{"formula": "S2Se2TeZn5(100) surface", "sg": "I-4m2, #119", "case": "8.1 Å film", "xc": "PBE+D3(BJ)", "remark": "doubtful: it includes the strain energy of another functional's geometry", "surface energy [J/m2]": 0.53}
{"formula": "ZnCdC2O6", "sg": "R-3", "xc": "PBE+D3(BJ)", "hole mass (harmonic mean over directions) [m_e]": 1.720}
{"formula": "AsIn2N", "sg": "R3m, #160", "case": "point defect Cd_In (3-fold site), under -2% of biaxial strain in the (0001) plane (on the ordered crystal's own axes), 25% Cd", "xc": "PW91", "density of states within about 0.4 eV of the Fermi level [states/eV per atom]": 0.262}
{"formula": "manganese bismuth (MnBi)", "sg": "P63/mmc, #194", "case": "(10-10)-oriented surface, 3.7 Å film", "xc": "DFT-PBEsol", "density of states within about 0.2 eV of the Fermi level [states/eV per atom]": 0.503, "spin polarisation near the Fermi level [%]": -47.31, "largest spin moment on one atom [μB]": 3.582}
{"formula": "HfN2OTi2", "sg": "I4mm, #107", "xc": "DFT-PBEsol", "volume [Å³/atom]": 10.2}
{"formula": "Ga2SeTe", "sg": "P3m1, #156", "case": "2D form, 2 layers", "xc": "PET-OMat-S+D3(BJ) (machine-learned potential)", "cleavage energy [J/m2]": 0.31}
{"formula": "AgPd2Sn2", "sg": "P3m1, #156", "xc": "DFT-PBEsol", "remark": "without LO-TO splitting", "highest zone-center phonon frequency [cm-1]": 204}
{"formula": "chalcopyrite cadmium silicon arsenide(110) surface", "sg": "I-42d, #122", "case": "6.3 Å film", "xc": "HSE06@PBE", "ionization energy [eV]": 5.48}